First-principles data

## free-standing Hf$_{0.5}$Zr$_{0.5}$O$_{2}$ slab (parent phase: tetragonal P42/nmc, orientation: (101), cation layers: 6), indexed on a 3.6 × 3.6 × 5.2 Å cell, Hf and Zr in alternate planes, 1×2 cell, bare, doped with 1 Si for Hf per 90 Å² cell, dopants in the middle layers
r2SCAN+rVV10 results
remark: not checked against measurements
mean effective coordination number of Si: 4.0
mean bond length of Si: 1.682 Å
mean Bader charge of Si: 3.20 e
mean change in the bond vectors far from the dopants: 0.05 Å